Computed values

MgLa2CoC in P4/mmm, at 8 GPa
functional: r2SCAN meta-GGA
atomic volume: 20.0 Å3/atom

Cu₃Sn in P6₃/mmc
functional: optB88-vdW
DOS within ~0.2 eV of EF: 0.254 states/eV per atom

TaW₇ in C2/m, under uniaxial strain of -1.6% in the [100] direction
functional: EAM (force field)
strain energy Es: 5.234 meV atom⁻¹
axial stress under uniaxial loading (tensile positive): -6.646 GPa

W2FePt9 in P4/mmm
functional: r2SCAN-L
DOS within ~0.4 eV of EF: 1.024 states/eV per atom
spin polarization near the Fermi level: -14.75 %
largest single-site spin moment (m_max): 3.194 μB